Task: estimate the DFT-HSE06 result for Ir substituting for Rh in CaYRh4Ge4 (Cmmm) (1 in 12).
Answer: substitution energy 0.4 eV

Task: estimate the DFT-PBEsol result for La substituting for Ba in Ba2Zn6Sn3 (P31m) (1 in 6).
Answer: substitution energy -0.4 eV

Task: estimate the DFT-PBEsol result for Pd substituting for Zn (PdZn) in monoclinic ZnMoO4 (sublattice concentration 1/4).
Answer: substitution energy 3.2 eV

Q: What does DFT-r2SCAN give for Cl substituting for Se (ClSe) (3-fold site) in monoclinic Ga5P3Se3 (Pm) (sublattice concentration 1/9)?
A: The substitution energy is 1.1 eV.

Task: estimate the DFT (LDA) result for Mg substituting for vanadium (Mg(V)) in tetragonal ZnV2O4 (sublattice concentration 1/8) (remark: doubtful: it includes the strain energy of another functional's geometry).
Answer: substitution energy -1.4 eV

Q: What does DFT-r2SCAN give for Zr substituting for Sr (ZrSr) in tetragonal Sr2CaInN (P4/mmm) (sublattice concentration 1/16) (remark: doubtful)?
A: The substitution energy is -1.5 eV.

Task: estimate the r2SCAN+SOC result for Ti substituting for Sc (TiSc) (8-fold site) in hexagonal Sc5Si3 (P63/mcm) (sublattice concentration 1/30) (remark: doubtful: it includes the strain energy of another functional's geometry).
Answer: substitution energy 0.3 eV

Q: What does PET-OMat-S (machine-learned potential) give for Cd substituting for Zn in ZnMn2Te4 (I41/amd) (1 in 4)?
A: The substitution energy is 0.1 eV.

Q: What does DFT-HSE06 give for Fe substituting for Co (FeCo) in tetragonal Co2NiGa3 (P4/mmm) (sublattice concentration 1/8) (remark: doubtful: it includes the strain energy of another functional's geometry)?
A: The substitution energy is 1.1 eV.

Task: estimate the MACE-MPA-0 (machine-learned potential) result for Bi substituting for Sn in AgCuZnSnSe4 (I-4) (1 in 4).
Answer: substitution energy 0.6 eV

Task: estimate the DFT-PBEsol result for Ag substituting for Pt (AgPt) (next to 3 Al and 6 Hf) in hexagonal HfPtAl (P-62m) (sublattice concentration 1/9).
Answer: substitution energy 2.4 eV

Task: estimate the MACE-MPA-0 (machine-learned potential) result for Sb substituting for vanadium (Sb(V)) in trigonal VPt2S6 (P-3m1) (sublattice concentration 1/4) (remark: doubtful: it includes the strain energy of another functional's geometry).
Answer: substitution energy 1.6 eV

Task: estimate the N12 result for Ag substituting for Mo (AgMo) (11-fold site) in monoclinic MoAl4 (Cm) (sublattice concentration 1/6).
Answer: substitution energy 1.6 eV

Q: What does vdW-DF-cx give for Bi substituting for Te (BiTe) in tetragonal Li8N2Te (I41md) (sublattice concentration 1/4) (remark: doubtful: it includes the strain energy of another functional's geometry)?
A: The substitution energy is 2.2 eV.

Task: estimate the PET-OMat-S (machine-learned potential) result for Zn substituting for Cu (ZnCu) in hexagonal β-CuCNS (sublattice concentration 1/8).
Answer: substitution energy -0.2 eV

Task: estimate the r2SCAN-L result for La substituting for Ba in BaGa4 (I4/mmm) (1 in 5) (remark: doubtful: it includes the strain energy of another functional's geometry).
Answer: substitution energy -0.2 eV

Q: What does r2SCAN+D4 give for Cl substituting for Se (ClSe) (6-fold site) in monoclinic Bi8Se3 (C2/m) (sublattice concentration 1/9) (remark: doubtful)?
A: The substitution energy is -0.2 eV.

Q: What does PET-OMat-S (machine-learned potential) give for Ni substituting for Fe (NiFe) in cubic ZrFeZn4 (F-43m) (sublattice concentration 1/4)?
A: The substitution energy is 0.1 eV.

Q: What does DFT-r2SCAN give for Co substituting for Ni (CoNi) (next to 2 Fe, 2 Mn and 8 Ni) in tetragonal MnFeNi6 (P4/mmm) (sublattice concentration 1/24)?
A: The substitution energy is 0.2 eV.

Q: What does DFT-r2SCAN give for In substituting for Mg (InMg) (next to 4 Mg and 12 Zn) in trigonal Mg3TiZn8 (P3m1) (sublattice concentration 1/9)?
A: The substitution energy is 0.4 eV.

Q: What does rVV10 give for Cl substituting for S (ClS) in orthorhombic ordered WS0.5Te1.5 (Pmn21) (sublattice concentration 1/4)?
A: The substitution energy is 1.3 eV.

Task: estimate the SOGGA11 result for Nb substituting for Sn (NbSn) in monoclinic Sr2SnF8 (C2/m) (sublattice concentration 1/4) (remark: doubtful: it includes the strain energy of another functional's geometry).
Answer: substitution energy -2.2 eV

Q: What does DFT-PBEsol give for Co substituting for Zn (CoZn) in orthorhombic ZrZnInAl (Pmmm) (sublattice concentration 1/8)?
A: The substitution energy is 0.5 eV.

Q: What does r2SCAN+D3(BJ)-ATM give for Cd substituting for Au (CdAu) in rhombohedral Au2Sn3 (R-3c) (sublattice concentration 1/12)?
A: The substitution energy is 0.8 eV.